| crystal | symmetry | case | method | remark | result |
|---|---|---|---|---|---|
| zirconium dioxide (ZrO2) | Pnma | (001)-oriented surface, thickness t = 19.4 Å | DFT (r2SCAN) | - | valence band maximum below the vacuum level 6.40 eV |
| anti-NiAs-type rhodium monoboride | - | neutral B vacancy, simulation box of 32 atoms | DFT-PBEsol | - | average outward displacement of the defect's nearest neighbors -0.023 angstrom; maximum atomic displacement in the host lattice 0.157 angstrom |
| Al2InSrSb | P3m1 | (11-20)-oriented surface, thickness t = 6.8 Å | DFT-PBE | doubtful: it includes the strain energy of another functional's geometry | specific surface energy 0.42 J/m² |
| Cd2SrPAs | P4mm | Au atom occupying a Cd lattice site, 1 in every 12 substituted | PET-OMat-S (machine-learned potential) | - | energy of substitution 0.19 eV |